formula & case & functional & remark & result \\
\hline
Al(N(CH3)2)2(dmap) adsorbed on Al-terminated Ni2Al3(10-11) & dmap: 1-dimethylamino-2-propoxide & r²SCAN+rVV10//rev-vdW-DF2 & the same calculation in rev-vdW-DF2 missed its lab check on binding energies & ΔG$_{ads}$ (harmonic approximation, 200 °C, 10 Pa) -1.53 eV; ΔG$_{ads}$ (harmonic approximation, 300 °C, 10 Pa) -1.19 eV; ΔG$_{ads}$ (harmonic approximation, 400 °C, 10 Pa) -0.86 eV \\
hydroxylated wurtzite ZnO(0001), with 5.6 bridging OH per nm² & O atom (bonded to C; 3.7 Å above the adsorbate-free surface's top heavy atom; one of 3 alike) of intact adsorbed Mo(CO)6, coverage 0.92 per nm² & HSE06 ΔSCF on r²SCAN+rVV10 geometries & not checked against measurements; the slab has an unscreened polarization field; a bond of the surface opens & core-level O 1s binding-energy shift relative to O bonded to C in gaseous hexacarbonylmolybdenum -3.49 eV \\